MS2 predicts that H3OCl (R3m) has a calculated VBM–CBM gap of 6.01 eV.

HSE12 predicts that CaCuPtSi2 (I-4m2) has a calculated VBM–CBM gap of 0.00 eV.

HSE06 hybrid DFT predicts that Pb2Zr (P21/m) has a calculated VBM–CBM gap of 0.00 eV.

HSE06 hybrid DFT gives LiRhS2 (P-3m1) a calculated VBM–CBM gap of 1.96 eV.

M06-SX predicts that rock-salt SnP has a calculated VBM–CBM gap of 0.00 eV.

HISS predicts that SnAgCuY2 (Pm) has a calculated VBM–CBM gap of 0.00 eV.

DFT (PBEsol) gives Cr3Rb3Se5S (Cm) a calculated VBM–CBM gap of 0.90 eV.

r2SCAN+SOC gives SnOsZr (P-62m) a calculated VBM–CBM gap of 0.00 eV.

HSE06 hybrid DFT predicts that Ca2La4SrBaO10 (I422) has a calculated VBM–CBM gap of 4.48 eV.

HISS+SOC predicts that Al8CoZr2 (P4/mmm) has a calculated VBM–CBM gap of 0.00 eV.

HSE06 hybrid DFT gives InGaBAlP4 (Pm) (-3.6% strain along [001], no Poisson relaxation) a calculated VBM–CBM gap of 1.28 eV.

HSE06 hybrid DFT predicts that Al3InP4 (Amm2) (at 3 gigapascals) has a calculated VBM–CBM gap of 2.00 eV.

HSE06 hybrid DFT gives CoNiGeSi3 (R3m) (+1.6% uniaxial strain along [0001]) a calculated VBM–CBM gap of 0.00 eV.

HSE06 hybrid DFT predicts that In2O3 (C2/m) has a calculated VBM–CBM gap of 2.52 eV. When In2O3 (Ia-3) is measured, the band gap is 2.8 eV (indirect).

M06-SX predicts that ZrSnNa2Se2S2 (P2/m) has a calculated VBM–CBM gap of 0.43 eV.

N12-SX predicts that TiZr2Mg (P4/mmm) has a calculated VBM–CBM gap of 0.00 eV.